Formula	Case	Functional	Remark	Mean nearest-neighbor distance of Cl [Å]	Shortest nearest-neighbor distance of Cl [Å]	Longest nearest-neighbor distance of Cl [Å]	Displacement of Cl from the lattice site [Å]	Mean nearest-neighbor distance of the replaced atom in the undoped host [Å]
Cl_O-doped α-Ga2O3 (R-3c) at 2.08% O-site occupancy (1.3×10^21 cm^-3)	periodic array of neutral dopants, at the undoped r2SCAN lattice, site symmetry 2	r²SCAN	not checked against measurements	2.292	2.213	2.372	0.17	1.999